Simulation summary

crystal & space group & system & method & remark & average volume per atom [A^3/atom] \\
\hline
trigonal Hg$_{2}$Zn$_{4}$S$_{3}$Se$_{3}$ & No. 156 & under uniaxial strain of +2% in the [0001] direction & Stillinger-Weber (force field) & - & 23 \\
delafossite PdCoO2 & R-3m & - & DFT-LDA & - & 10 \\
monoclinic SrZn$_{2}$InSi & No. 5 & - & OFR2 & - & 21 \\
tetragonal CdPbS$_{2}$ & No. 123 & - & DFT (PBEsol) & - & 23 \\
tetragonal CrCu$_{5}$ & No. 123 & - & r2SCAN meta-GGA & not the ground state; doubtful & 11 \\
rhombohedral SrCu$_{3}$ & No. 166 & - & r2SCAN meta-GGA & - & 20 \\
trigonal NaCaLaBr$_{6}$ & No. 143 & biaxial ε$_{∥}$ = -1.5%, (11-20) plane & PET-OMat-S (machine-learned potential) & - & 28 \\
tetragonal In$_{2}$AlBSb$_{4}$ & No. 111 & - & PET-MAD-S 1.6 (machine-learned potential) & - & 29 \\
rhombohedral MgCdO$_{2}$ & No. 166 & - & r2SCAN meta-GGA & - & 11 \\
ZrRuFeSn & F-43m & - & r2SCAN+rVV10 & - & 16 \\
hexagonal MoVSe$_{4}$ & No. 187 & - & rVV10 & - & 21 \\
B2 CoAl & Pm-3m & - & DFT (PBEsol) & - & 11 \\
tetragonal Cu$_{3}$AgCl$_{4}$ & No. 121 & biaxial ε$_{∥}$ = +1.6%, (001) plane & MACE-MPA-0+D3(BJ) (machine-learned potential) & - & 21 \\
NaGeP & R3m & - & vdW-DF & - & 23 \\
triclinic BiSbS$_{2}$Br$_{2}$ & No. 2 & - & DFT-LDA & - & 26 \\
trigonal TiNbMo$_{4}$ & No. 164 & - & PET-OMat-S (machine-learned potential) & - & 16 \\
Ba2IrH5 & I4mm & - & DFT-LDA & - & 15 \\
orthorhombic Be$_{2}$CdS$_{2}$Se & No. 36 & - & DFT-LDA & - & 17 \\
CrNb2CN2 & Immm & +3% biaxial strain in the (010) plane & DFT (PBEsol) & - & 11 \\
trigonal MgYIr$_{2}$In$_{2}$ & No. 164 & - & BLYP & - & 21 \\
NbVMo2 & Imm2 & - & BEEF-vdW & - & 16 \\
monoclinic CdHgSb$_{4}$S$_{8}$ & No. 12 & - & vdW-DF-C09 & - & 24 \\
La2Ir2GeSi & P4mm & - & DFT (PBEsol) & - & 21 \\
tetragonal BaAu$_{3}$Ga & No. 107 & - & r2SCAN meta-GGA & - & 24 \\
cubic lithium orthothiophosphate & No. 215 & - & MS2 & - & 20 \\
monoclinic Na$_{2}$YBiTe$_{3}$Se & No. 6 & biaxial ε$_{∥}$ = +1%, (010) plane & PET-MAD-S 1.6 (machine-learned potential) & - & 31 \\
Rh5Cd & P4/mmm & - & HSE06 hybrid DFT & - & 14 \\
tetragonal AgMg$_{2}$GaS$_{4}$ & No. 121 & - & DFT (PBEsol) & - & 22 \\
cubic V$_{2}$WMo & No. 225 & - & r2SCAN meta-GGA & - & 14 \\
rhombohedral PbSnSSe & No. 160 & biaxial ε$_{∥}$ = -2%, (0001) plane & DFT (PBEsol) & - & 25 \\
orthorhombic Ca$_{2}$Cd$_{2}$AsS$_{2}$Cl & No. 44 & - & r2SCAN meta-GGA & - & 24 \\
rhombohedral GaAl$_{3}$As$_{4}$ & No. 160 & - & DFT (PBEsol) & - & 23 \\